- RbNaLi<sub>2</sub>O<sub>2</sub> (space group Pmn2<sub>1</sub>): DFT (PBEsol) orientationally averaged effective hole mass (harmonic average) 1.804 m0, VRH shear modulus G 15.91 GPa, polycrystalline Young's modulus (Hill) 39.64 GPa, maximum zone-centre phonon frequency ω<sub>max</sub> of the modelled cell 726.0 1/cm, isotropic Poisson ratio (VRH) 0.245, v<sub>L</sub> (polycrystal) 4.164 km/s
- (110)-oriented NaCl-type barium monosulfide surface, 6.8 Å thick film: PET-MAD-S 1.6 (machine-learned potential) surface energy σ 0.8 J/m2
- cadmium(II) telluride, neutral V<sub>Te</sub> defect, Cd-rich case, periodic cell with 32 atoms: DFT (PBE) energy of formation 1.5 eV
- (100)-oriented CdMnTe<sub>2</sub> surface (space group Pmn2<sub>1</sub>), 4.6 Å thick film: PBE+U (remark: not the ground state; doubtful: it includes the strain energy of another functional's geometry) surface energy σ 0.2 J/m2